{"compound": "an isolated pair of neutral Li and W atoms", "system": "lowest electronic state found", "method": "scalar-relativistic r²SCAN", "splitting between the two lowest-energy electron configurations found (R = 1.5 Å) [eV]": 0.01, "splitting between the two lowest-energy electron configurations found (R = 1.6 Å) [eV]": 0.44, "splitting between the two lowest-energy electron configurations found (R = 1.8 Å) [eV]": 0.76}
{"compound": "Mg + Ru system (two neutral atoms in free space)", "system": "putative electronic ground state", "method": "scalar-relativistic r²SCAN", "splitting between the two lowest-energy electron configurations found (R = 0.2 Å) [eV]": 0.30, "splitting between the two lowest-energy electron configurations found (R = 0.25 Å) [eV]": 0.24, "splitting between the two lowest-energy electron configurations found (R = 0.3 Å) [eV]": 0.08, "splitting between the two lowest-energy electron configurations found (R = 0.35 Å) [eV]": 0.12, "splitting between the two lowest-energy electron configurations found (R = 0.4 Å) [eV]": 0.42, "splitting between the two lowest-energy electron configurations found (R = 0.6 Å) [eV]": 0.73}
{"compound": "an isolated pair of neutral Al and Ga atoms", "system": "lowest electronic state found", "method": "scalar-relativistic r²SCAN", "splitting between the two lowest-energy electron configurations found (R = 1.2 Å) [eV]": 0.29, "splitting between the two lowest-energy electron configurations found (R = 1.3 Å) [eV]": 0.55, "splitting between the two lowest-energy electron configurations found (R = 1.4 Å) [eV]": 0.82, "splitting between the two lowest-energy electron configurations found (R = 2.2 Å) [eV]": 0.63}
{"compound": "Ga + Rh system (two neutral atoms in free space)", "system": "putative electronic ground state", "method": "scalar-relativistic r²SCAN", "splitting between the two lowest-energy electron configurations found (R = 1 Å) [eV]": 0.29, "splitting between the two lowest-energy electron configurations found (R = 1.1 Å) [eV]": 0.61, "splitting between the two lowest-energy electron configurations found (R = 1.2 Å) [eV]": 0.45, "splitting between the two lowest-energy electron configurations found (R = 1.3 Å) [eV]": 0.89, "splitting between the two lowest-energy electron configurations found (R = 1.8 Å) [eV]": 0.46, "splitting between the two lowest-energy electron configurations found (R = 2 Å) [eV]": 0.05}
{"compound": "an isolated pair of neutral Si and Bi atoms", "system": "lowest electronic state found", "method": "scalar-relativistic r²SCAN", "splitting between the two lowest-energy electron configurations found (R = 0.25 Å) [eV]": 0.80, "splitting between the two lowest-energy electron configurations found (R = 0.3 Å) [eV]": 0.50, "splitting between the two lowest-energy electron configurations found (R = 0.35 Å) [eV]": 0.84, "splitting between the two lowest-energy electron configurations found (R = 0.4 Å) [eV]": 0.63, "splitting between the two lowest-energy electron configurations found (R = 0.45 Å) [eV]": 0.04, "splitting between the two lowest-energy electron configurations found (R = 0.5 Å) [eV]": 0.20}
{"compound": "Ti + Sb system (two neutral atoms in free space)", "system": "putative electronic ground state", "method": "scalar-relativistic r²SCAN", "splitting between the two lowest-energy electron configurations found (R = 0.5 Å) [eV]": 0.33, "splitting between the two lowest-energy electron configurations found (R = 0.6 Å) [eV]": 0.63, "splitting between the two lowest-energy electron configurations found (R = 0.9 Å) [eV]": 0.19, "splitting between the two lowest-energy electron configurations found (R = 1 Å) [eV]": 0.95, "splitting between the two lowest-energy electron configurations found (R = 1.1 Å) [eV]": 0.42, "splitting between the two lowest-energy electron configurations found (R = 1.2 Å) [eV]": 0.67}
{"compound": "Cr + Ru system (two neutral atoms in free space)", "system": "putative electronic ground state", "method": "scalar-relativistic r²SCAN", "splitting between the two lowest-energy electron configurations found (R = 0.5 Å) [eV]": 0.29, "splitting between the two lowest-energy electron configurations found (R = 0.6 Å) [eV]": 0.22, "splitting between the two lowest-energy electron configurations found (R = 0.7 Å) [eV]": 0.31, "splitting between the two lowest-energy electron configurations found (R = 0.8 Å) [eV]": 0.59, "splitting between the two lowest-energy electron configurations found (R = 0.9 Å) [eV]": 0.31, "splitting between the two lowest-energy electron configurations found (R = 1.1 Å) [eV]": 0.05}
{"compound": "free pair of neutral arsenic atoms", "system": "putative electronic ground state", "method": "scalar-relativistic r²SCAN", "splitting between the two lowest-energy electron configurations found (R = 0.45 Å) [eV]": 0.73, "splitting between the two lowest-energy electron configurations found (R = 0.5 Å) [eV]": 0.66, "splitting between the two lowest-energy electron configurations found (R = 0.6 Å) [eV]": 0.06, "splitting between the two lowest-energy electron configurations found (R = 0.7 Å) [eV]": 0.65}
{"compound": "an isolated pair of neutral N and Kr atoms", "system": "lowest electronic state found", "method": "scalar-relativistic r²SCAN", "splitting between the two lowest-energy electron configurations found (R = 2 Å) [eV]": 0.54}
{"compound": "Rb + Sn system (two neutral atoms in free space)", "system": "putative electronic ground state", "method": "scalar-relativistic r²SCAN", "splitting between the two lowest-energy electron configurations found (R = 0.3 Å) [eV]": 0.42, "splitting between the two lowest-energy electron configurations found (R = 0.35 Å) [eV]": 0.32, "splitting between the two lowest-energy electron configurations found (R = 0.4 Å) [eV]": 0.15, "splitting between the two lowest-energy electron configurations found (R = 0.5 Å) [eV]": 0.50, "splitting between the two lowest-energy electron configurations found (R = 0.6 Å) [eV]": 0.15, "splitting between the two lowest-energy electron configurations found (R = 0.7 Å) [eV]": 0.21}
{"compound": "Y + Re system (two neutral atoms in free space)", "system": "putative electronic ground state", "method": "scalar-relativistic r²SCAN", "splitting between the two lowest-energy electron configurations found (R = 0.35 Å) [eV]": 0.19, "splitting between the two lowest-energy electron configurations found (R = 0.4 Å) [eV]": 0.12, "splitting between the two lowest-energy electron configurations found (R = 1.5 Å) [eV]": 1, "splitting between the two lowest-energy electron configurations found (R = 1.6 Å) [eV]": 0.28, "splitting between the two lowest-energy electron configurations found (R = 1.8 Å) [eV]": 0.88, "splitting between the two lowest-energy electron configurations found (R = 2 Å) [eV]": 0.14}
{"compound": "an isolated pair of neutral K and Fe atoms", "system": "lowest electronic state found", "method": "scalar-relativistic r²SCAN", "splitting between the two lowest-energy electron configurations found (R = 2.4 Å) [eV]": 0.10}